Calculated properties

According to r2SCAN+rVV10, the band of the N-H stretch of NH bonded to Al and Hf (one mode per cell) at the reacting site after the step N-H* + Hf(NEtMe)4 → N-Hf(NEtMe)3* + HNEtMe on AlN(10-10), with one NH2 on each top Al and one H on each top N (0.9 nm² cell) (remark: noisy force constants; the product may have lower forms) has an axial component of the bond's Cartesian interatomic force constant of 38.1 eV/Å².